When LaNiO3 (R-3c) is calculated with optB88-vdW (remark: doubtful: it includes the strain energy of another functional's geometry), the formation energy per atom is -2.51 eV/atom.
We ran vdW-DF2 on PtNiCuAl3 (P4mm) and found that its formation energy per atom is -0.56 eV/atom.
We ran PET-OMat-S+D3(BJ) (machine-learned potential) on In2Ga2SSe3 (Cm) and found that its formation energy per atom is -0.54 eV/atom.
When CaCo3B2 (P6/mmm) is calculated with SCAN (remark: doubtful: it includes the strain energy of another functional's geometry), the formation energy per atom is -0.25 eV/atom.
When Sr2YAgSe4 (P2/m) is calculated with r²SCAN+D3(BJ) (remark: doubtful: it includes the strain energy of another functional's geometry), the formation energy per atom is -1.86 eV/atom.
We ran DFT-PBEsol on In3AlAs3Sb (Pmm2) and found that its formation energy per atom is -0.19 eV/atom.
We ran DFT (LDA) on Ca2Zr2PbGeO10 (P1) and found that its formation energy per atom is -2.83 eV/atom.
When ordered Mg0.2Cd0.8S (R3m) is calculated with PET-MAD-S 1.6 (machine-learned potential), the formation energy per atom is -1.00 eV/atom.
When CrCoPt2 (P4/mmm) is calculated with MACE-MPA-0 (machine-learned potential), the formation energy per atom is -0.17 eV/atom.
When Mg2Pt6C (Fm-3m) is calculated with PET-MAD-S 1.6 (machine-learned potential), the formation energy per atom is -0.43 eV/atom.
When kesterite-type Ag2ZnGeS4 is calculated with DFT-r2SCAN, the formation energy per atom is -0.50 eV/atom. As measured, Ag2ZnGeS4 (phase not stated) has a formation enthalpy of -449.2 kJ/mol (298 K).
When ordered In0.2Ga0.8N (Imm2) is calculated with DFT-PBEsol, the formation energy per atom is -0.44 eV/atom.
We ran SevenNet-l3i5 (machine-learned potential) on TiIrGe (P-6m2) and found that its formation energy per atom is -0.64 eV/atom.
When Ti3ZnC2 MAX phase is calculated with PET-MAD-S 1.6 (machine-learned potential), the formation energy per atom is -0.83 eV/atom.
When laitakarite (Bi4Se3) is calculated with optB86b-vdW (remark: doubtful: it includes the strain energy of another functional's geometry), the formation energy per atom is -0.28 eV/atom.
When LiBSe2 (I-42d) is calculated with SOGGA (remark: doubtful: it includes the strain energy of another functional's geometry), the formation energy per atom is -0.54 eV/atom.
We ran rMS-RPBEl on PdNi2Al (P4/mmm) and found that its formation energy per atom is -0.51 eV/atom.
When ordered Sr0.5Ca0.5N6 (F222) is calculated with DFT-r2SCAN, the formation energy per atom is -0.21 eV/atom.
When MgGa2As2O7 (R32) is calculated with r²SCAN+D3(BJ)-ATM (remark: doubtful: it includes the strain energy of another functional's geometry), the formation energy per atom is -1.84 eV/atom.
We ran r²SCAN+SOC on Au3In (P4/mmm) and found that its formation energy per atom is -0.12 eV/atom.
We ran r²SCAN+rVV10 on Zr2Pt2GaP (I-42d) and found that its formation energy per atom is -1.11 eV/atom.
We ran DFT-PBEsol on MgPb3SnSe5 (R3m) and found that its formation energy per atom is -0.64 eV/atom.
We ran DFT-HSE06 on LaY4Au (P4/mmm) (remark: doubtful: it relaxed to a cell whose proportions differ from the given one's by over 8%) and found that its formation energy per atom is -0.25 eV/atom.
When MgZn4Se5 (I-4m2) is calculated with DFT-HSE06 (remark: doubtful: it includes the strain energy of another functional's geometry), the formation energy per atom is -0.97 eV/atom.
When ordered Zn0.5Cd0.5Ge0.5Si0.5As2 (I-4) is calculated with DFT-HSE06, the formation energy per atom is -0.16 eV/atom.
We ran DFT-PBEsol on Hg2MgSTe2 (Cm) and found that its formation energy per atom is -0.41 eV/atom.
We ran DFT-HSE06 on La2ZnSi (Fm-3m) (remark: doubtful: it includes the strain energy of another functional's geometry) and found that its formation energy per atom is -0.50 eV/atom.
We ran SCAN on Cu2InAlSe4 (I-42m) and found that its formation energy per atom is -0.61 eV/atom.
We ran WC on AuCuGa2Te3Se (Cm) (remark: doubtful: it includes the strain energy of another functional's geometry) and found that its formation energy per atom is -0.20 eV/atom.
We ran DFT-r2SCAN on CaIrZn (Imma) and found that its formation energy per atom is -0.47 eV/atom.
We ran SCAN on SnSi2Ge2 (Cm) (remark: doubtful: it includes the strain energy of another functional's geometry) and found that its formation energy per atom is 0.09 eV/atom.
When MgZn2Se3 (P3m1) is calculated with DFT-HSE06 (remark: doubtful: it includes the strain energy of another functional's geometry), the formation energy per atom is -1.04 eV/atom.